[DD-r²SCANH with spin-orbit coupling] rock-salt BaO (Fm-3m, #225): calculated band gap = 4.29 eV [experimental value: band gap 3.8 eV]
[r²SCAN+U] calcium molybdenum oxide Ca2MoO4 (C2/m, #12): density = 3.87 g/cm³, energy above competing phases = 45 meV/atom
[DFT (r2SCAN)] lutetium osmium germanide LuOsGe (P-62m, #189): net magnetic moment = 0.00 μB per atom
[DFT (PBE)] BaAuTl intermetallic (P-62m, #189): formation energy = -0.56 eV per atom